First-principles data

[r2SCAN with HSE06 band edges] anatase titanium(IV) oxide in I41/amd, Y replacing Ti (Y(Ti)) (remark: a further charge may be stable; this method missed its lab check): upper limit of the stable charge-state range = 2 e, lowest stable net charge = -1 e